When the first intermediate in the aqueous oxidation of the Ge-Si bond of GeH2F-SiH3 (a cluster model of SiGe) by HO2⁻ (3 further explicit waters, etchant at 1 mol/L, multistep oxidation; at this point: adduct) is calculated with ωB97M-V/SMD//B3LYP-D4, the Ge-Si Wiberg bond order (bond to the leaving group) is 0.97, the central Ge atomic charge (IAO) is 0.69 e, the IAO partial charge of the leaving silicon atom is 0.42 e and the bond order (Wiberg) of the new Ge–O linkage is 0.24.
We ran ωB97M-V/SMD//B3LYP-D4 on TS2 for Ge–Si cleavage in GeH(OH)2-SiH3 (SiGe cluster model) by HF + H3O⁺ in water (3 further explicit waters, etchant at 1 mol/L, its parts already together, associative path; at this point: Ge-Si breaks and 4 H transfers) and found that its Ge-Si Wiberg bond order (bond to the leaving group) is 0.20, its central Ge atomic charge (IAO) is 1.49 e and its IAO partial charge of the leaving silicon atom is -0.14 e.